Simulation summary

amorphous form of InGaZnO4, O atom (bonded to 4 In; 3.94 Å from the defect) at interstitial H (charge -1; as H on metal; nearest metals Ga at 1.6 Å, Zn at 2.0 Å, Ga at 2.8 Å, In at 3.0 Å and Ga at 3.3 Å) by LAK on r²SCAN geometries (remark: such values missed their lab check; a learned potential made the glass; usually not the lowest form at this charge; includes a lasting rearrangement of the glass) => nuclear quadrupole coupling constant C_Q of ¹⁷O -2.68 MHz